tetragonal GaInCuAgTe4 (I-4) by Kwant, on bands from HSE06 with spin-orbit coupling => forward-bias peak tunneling current 5.61 log₁₀ of A/cm², zero-bias specific tunnel resistance -6.8 log₁₀ of Ω cm², tunnelling current density under 0.3 V reverse bias 6.6 log₁₀ of A/cm²
cubic antiperovskite Ca3PN by Kwant, on bands from HSE06 with spin-orbit coupling => forward-bias peak tunneling current -5.4 log₁₀ of A/cm², zero-bias specific tunnel resistance 3.4 log₁₀ of Ω cm², tunnelling current density under 0.3 V reverse bias -1.7 log₁₀ of A/cm²
rhombohedral HgMg4S5 (R3m) by Kwant, on bands from HSE06 with spin-orbit coupling => forward-bias peak tunneling current -2.7 log₁₀ of A/cm², zero-bias specific tunnel resistance 0.7 log₁₀ of Ω cm², tunnelling current density under 0.3 V reverse bias 0.64 log₁₀ of A/cm²
orthorhombic SiP2 (Pbam) by Kwant, on bands from HSE06 with spin-orbit coupling => forward-bias peak tunneling current -1.99 log₁₀ of A/cm², zero-bias specific tunnel resistance -0.3 log₁₀ of Ω cm², tunnelling current density under 0.3 V reverse bias 2.4 log₁₀ of A/cm²
rhombohedral InGeSe (R-3m) by Kwant, on bands from HSE06 with spin-orbit coupling => forward-bias peak tunneling current 6.4 log₁₀ of A/cm², zero-bias specific tunnel resistance -7.5 log₁₀ of Ω cm², tunnelling current density under 0.3 V reverse bias 6.8 log₁₀ of A/cm²
wurtzite LiCl by Kwant, on bands from HSE06 with spin-orbit coupling (remark: or less) => forward-bias peak tunneling current -6 log₁₀ of A/cm², tunnelling current density under 0.3 V reverse bias -6 log₁₀ of A/cm²
orthorhombic BeCdTe2 (Pna21) by Kwant, on bands from HSE06 with spin-orbit coupling => forward-bias peak tunneling current -2.5 log₁₀ of A/cm², zero-bias specific tunnel resistance 0.6 log₁₀ of Ω cm², tunnelling current density under 0.3 V reverse bias 0.43 log₁₀ of A/cm²
rhombohedral InZnAsSe (R3m) by Kwant, on bands from HSE06 with spin-orbit coupling => forward-bias peak tunneling current 4.8 log₁₀ of A/cm², zero-bias specific tunnel resistance -6.1 log₁₀ of Ω cm², tunnelling current density under 0.3 V reverse bias 5.96 log₁₀ of A/cm²